Calculated properties

| Formula | Symmetry | System | Functional | Result |
|---|---|---|---|---|
| ZnRh2Ti | Pmmm, No. 47 | - | PBEsol | density of states within about 0.2 eV of the Fermi energy 0.290 states/eV per atom; ⟨v_F⟩ 2.417 10⁵ m/s; VRH shear modulus G 79.46 GPa; aggregate Young's modulus Y (VRH) 211.6 GPa; direction-averaged ω_p 2.341 eV; free-carrier plasma energy in the ab plane 2.759 eV |
| Sn4Ca4SrBa3 | Pm, No. 6 | - | PBEsol | v_t (polycrystal) 2.093 km s⁻¹; elastic Debye temperature θ_D 209.4 K |
| SnGeSi2O8 | Cmmm, No. 65 | - | optB88-vdW | calculated band gap 2.3 eV |
| Cd2AsI | I-42d, No. 122 | P = 2 GPa | r²SCAN | cell volume per atom 32 Å³/atom |